DFT results

compound & symmetry & case & method & remark & result \\
\hline
Mn$_2$Fe$_2$PdNi$_3$ & P4/mmm & (1 1 0) surface, 9.3 Å film & DFT (PBEsol) & - & vacuum work function 4.6 eV \\
ordered GeS$_{1.5}$Se$_{0.5}$ & - & 2D slab & hybrid DFT (HSE06) & - & IP 6.4 eV \\
CaSnO$_3$ & - & (110)-cut slab, about 12 Å thick (on the ordered crystal's own axes), with Pb for the outermost Ca & DFT (PBEsol) & - & average nearest-neighbor distance ⟨d$_{NN}$⟩ 2.084 Å; height difference Δz between the highest and lowest atoms 11.11 Å; nearest-neighbour separation between a substitutional atom and the host film 2.307 Å \\
FeGa$_3$ & P4$_2$/mnm & Zr on the Ga site (2-fold site), 1 in 24 & r²SCAN+rVV10 & doubtful & computed occupied-unoccupied gap 0.137 eV \\
KRuO$_3$ & P2$_1$/c & (0 1 0) surface, 8.2 Å film & DFT (PBEsol) & - & maximum site-projected spin moment 0.440 Bohr magnetons \\
Ba$_2$CaAu & R3m & neutral Ba vacancy (12-fold site), 28-atom cell, from the pure elements & DFT (r2SCAN) & - & E$_f$ 0.9 eV \\
NbAu4Ag & P4/mmm & (110) surface, 8.1 Å film & hybrid DFT (HSE06) & doubtful: it includes the strain energy of another functional's geometry & E$_{surf}$ 1.3 J/m^2 \\
TaMo$_2$ & I4/mmm & neutral Ta-on-Mo antisite, 27-atom cell & vdW-DF-cx & - & average DOS within approximately ±0.4 eV of the Fermi level 0.508 states/eV per atom \\
Sr3Pd4Sb4 & Immm & - & MS-PBEl & - & average DOS within approximately ±0.4 eV of the Fermi level 0.456 states/eV per atom \\
MoSi$_2$C$_3$ & P6$_3$mc & N on the C site (next to 3 Mo and 1 Si), 1 in 24 & DFT (PBEsol) & - & substitution energy -1.6 eV \\
Cs$_2$Ag$_4$BrCl$_5$ & Amm2 & - & DFT (r2SCAN) & - & volume per atom 31 Å³/atom \\
B$_4$PAs$_2$Sb & R3m & (11-20) surface, 3.4 Å film & HISS+SOC & - & conduction band minimum below the vacuum level 3.8 eV \\
CsZnInP2 & C2/m & (010) surface, 6.2 Å film & DFT (PBEsol) & - & conduction band minimum below the vacuum level 3.7 eV \\
Ta$_2$TiNb$_{12}$ & I4/m & - & hybrid DFT (HSE06) & - & volume per atom 18 Å³/atom \\
RuRhNi$_2$ & I-4m2 & - & DFT (PBEsol) & - & ΔE$_f$ 0.0 eV atom⁻¹ \\
AgInTeSe & I2$_1$2$_1$2$_1$ & - & DFT (LDA) & - & volume per atom 29 Å³/atom \\
ScHfIr2 & P4/mmm & - & hybrid DFT (HSE06) & - & average DOS within approximately ±0.2 eV of the Fermi level 0.262 states/eV per atom; average electron speed at the Fermi level 7.803 10⁵ m/s \\
Ca2AlGa7 & C222 & - & PET-MAD-S 1.6 (machine-learned potential) & - & ΔE$_f$ -0.4 eV atom⁻¹ \\
RbSO2H & C2/m & N substituting for O (site 2 of 3), 1 in 16 & mBEEF & - & total magnetic moment per cell 1 Bohr magnetons; maximum site-projected spin moment 0.507 Bohr magnetons \\
BaSrCu2Si2 & P-3m1 & - & DFT (PBEsol) & - & average DOS within approximately ±0.2 eV of the Fermi level 0.681 states/eV per atom; VRH shear modulus G 26.62 GPa; isotropic Young's modulus in the Voigt–Reuss–Hill (VRH) scheme 69.48 GPa; elastic tensor component C$_{11}$ 101.1 GPa; elastic tensor component C$_{12}$ 58.30 GPa; elastic tensor component C$_{13}$ 33.05 GPa \\
Ag$_4$SiGeTe$_6$ & Cm & - & WC & - & computed bandgap energy 0.0 eV \\
SrZn$_2$InGa & I4mm & neutral Zn-on-Sr antisite, 25-atom cell & r²SCAN+SOC & - & average DOS within approximately ±0.4 eV of the Fermi level 0.338 states/eV per atom \\
ordered Ga$_{0.7}$Al$_{0.3}$ & P-1 & - & DFT (r2SCAN) & - & cell parameter a 2.882 Å; b lattice parameter 5.708 Å; c-axis length 10.54 Å \\
SrAsH & P2$_1$/m & neutral Sr vacancy, 48-atom cell, from the pure elements & hybrid DFT (HSE06) & doubtful: it includes the strain energy of another functional's geometry & E$_f$ 5.5 eV \\
ordered GaTe$_{0.375}$Se$_{0.625}$ & P3m1 & - & MACE-MPA-0+D3(BJ) (machine-learned potential) & - & elastic tensor component C$_{44}$ 12.55 GPa; Hill-averaged Poisson ratio 0.263 \\
Zn$_6$S$_5$Te & R3 & neutral Zn vacancy (site 1 of 4), 24-atom cell & hybrid DFT (HSE06) & doubtful: the moment doesn't fit the electron count, so bands are partly filled on this k-mesh & computed max. energy gap near E$_F$ 2.087 eV; computed occupied-unoccupied gap 0.000 eV; total magnetic moment per cell 1 Bohr magnetons; maximum site-projected spin moment 0.390 Bohr magnetons \\
OsOF3 & Cmcm & - & r²SCAN+D3(BJ) & doubtful & average DOS within approximately ±0.2 eV of the Fermi level 0.139 states/eV per atom \\
Ba$_2$MgAsSb & - & (100)-cut slab, about 10 Å thick (on the ordered crystal's own axes), with Sr for the outermost Ba & HSE12s & - & computed min. direct gap 1.210 eV \\
Ca$_4$PdAu$_2$Ag & R-3m & neutral Au vacancy, 32-atom cell, from the pure elements & DFT (LDA) & doubtful: it includes the strain energy of another functional's geometry & E$_f$ 1.6 eV \\
MgPb$_3$Se$_2$Te$_2$ & R3m & neutral Te-on-Pb antisite (site 2 of 3), 32-atom cell, from the pure elements & DFT (r2SCAN) & - & E$_f$ 2.2 eV \\
Ta3TiV4Si4 & I4mm & - & DFT (r2SCAN) & - & ΔE$_f$ -0.7 eV atom⁻¹ \\
CsI2Br & Pnma & (001) surface, 9.7 Å film & hybrid DFT (HSE06) & - & conduction band minimum below the vacuum level 3.6 eV \\